DFT results

We ran strained cells' levels (r²SCAN, without spin-orbit coupling) on Ag3InGa2Se6 in I-4, #82 and found that its electron deformation potential is 5.1 eV.

When CaZrSiF2 in P3m1 is calculated with r²SCAN (remark: without LO-TO splitting), the maximum zone-center phonon frequency (no LO-TO splitting) is 367 cm⁻¹.

We ran r²SCAN on AgBi3O6 in P21/c, #14 and found that its G is 20 GPa and its Young's modulus is 52 GPa.

We ran HSE06, with r²SCAN's spin-orbit correction on MgInAlTe4 in I-4 (wavelength: 430, thickness: 400, diameter: 20, bias: 0.8, gap: HSE06, bands: semilocal) and found that its calculated photodiode band gap is 1.94 eV.

When V2GaC in P63/mmc, #194 is calculated with r²SCAN, the cell volume per atom is 11.8 Å³ per atom.

We ran r²SCAN on Gd2AlSbO7 in Imma, #74 (remark: without LO-TO splitting) and found that its maximum zone-center phonon frequency (no LO-TO splitting) is 770 cm⁻¹.

When Be3CoS4 in I-42m is calculated with r²SCAN, the calculated band gap is 1.69 eV.

When Nb2CH in R-3m is calculated with r²SCAN, the calculated band gap is 0.00 eV.

When SrCaYInTe4 in P2/m (temperature: 300, mass of: Sr, mass: 137.3) is calculated with Boltzmann equation in r²SCAN, with Sr's mass set to 137.3, the κl,avg (300 K, BTE, r2SCAN, mass of one element modified) is 1.74 W/mK, the r2SCAN Boltzmann-transport lattice thermal conductivity κl along the best-conducting direction at 300 K after mass substitution on one element is 1.95 W/mK, the lowest directional κL at 300 K (r2SCAN, phonon BTE, mass of one element altered) is 1.54 W/mK, the ratio of maximum to minimum directional lattice thermal conductivity at 300 K from the Boltzmann transport equation with r2SCAN and an altered atomic mass for one element is 1.27, the mean phonon thermal conductivity of the isotopically pure crystal at 300 K from the Boltzmann transport equation in r2SCAN, with the mass of one element altered is 1.75 W/mK and the average phonon linewidth-to-frequency ratio at 300 K from the r2SCAN Boltzmann transport equation with the mass of one element modified is 2.30 %.

When RaSr2PbTe4 in Pmmm is calculated with r²SCAN, the G is 20 GPa and the Young's modulus is 50 GPa.

We ran r²SCAN on Co2BC in Amm2, #38 and found that its magnetic moment is 0.00 Bohr magnetons per atom.

When LaAcAs2 in R-3m, #166 (temperature: 300) is calculated with Boltzmann equation in PET-MAD, on a structure that the potential relaxed and DFT didn't, the coherence (tunnelling) conductivity normalised to total κL at 300 K (BTE, MLIP force constants) is 0.46 %, the MLIP-BTE ratio of four-phonon to total scattering for heat-conducting modes at T = 300 K is 11.5 %, the phonon mean free path at 50% cumulative lattice thermal conductivity at 300 K (BTE, machine-learning potential) is 37.9 nm, the κ_lat (a axis, 300 K, MLIP-BTE) is 8.81 W/mK, the lattice thermal conductivity along the b axis at 300 K from the Boltzmann transport equation with a machine-learning potential is 8.81 W/mK and the c-axis lattice thermal conductivity at 300 K from the Boltzmann transport equation with a machine-learned potential is 8.04 W/mK.

When PdCd in P63/mmc, #194 is calculated with r²SCAN, the E_f is -0.31 eV/atom.

When Ta2V3Ge in Cmcm, #63 is calculated with r²SCAN, the E_f is -0.27 eV/atom.

We ran HSE06 on alpha-nickel(II) sulfide in P63/mmc, #194 and found that its calculated Eg^dir is 2.56 eV.

We ran r²SCAN on Cs2AgNbTe4 in Fddd and found that its incompressibility is 13 GPa.